DFT results

We ran PBEsol + Landauer transport on the Σ11 (110)/(-7 -7 12)[1-10] asymmetric tilt grain boundary in bcc W (remark: the same calculation in r2SCAN missed its lab check) and found that its area-normalized resistance is 1.75 fΩ m², its electron reflection coefficient R (mean), (110) side incidence is 60.3 %, its electron reflection coefficient R (mean), (-7 -7 12) side incidence is 62.2 % and its ballistic Landauer conductance per unit area is 0.3495 ×10¹⁵ S/m².